Computed values

- GaSe, sheet, two layers, turned 180°, Se over a hollow: DFT-HSE06 conduction band minimum below the vacuum level 3.57 eV
- tungsten(IV) sulfide, two-dimensional structure, two layers, turned 180°, S over S: PBE+D3(BJ) conduction band minimum below the vacuum level 3.81 eV
- MoSSe, two-dimensional structure, two layers, turned 180°, S over Se: rev-vdW-DF2 (remark: doubtful) conduction band minimum below the vacuum level 3.87 eV
- indium(II) sulfide, two-dimensional structure, two layers, parallel, S over S: BLYP conduction band minimum below the vacuum level 4.46 eV
- Bi2SeTe2, two-dimensional structure, two layers, turned 180°, Te over Te: DFT-HSE06 conduction band minimum below the vacuum level 4.38 eV
- InTe, sheet: RPBE+D3(BJ) conduction band minimum below the vacuum level 3.72 eV
- nickelous bromide, two-dimensional structure, two layers, parallel, Br over Ni: PBE+D3(BJ) conduction band minimum below the vacuum level 5.23 eV
- WSSe, two-dimensional structure, two layers, turned 180°, Se over S: HSE06@PBE (remark: doubtful) conduction band minimum below the vacuum level 4.35 eV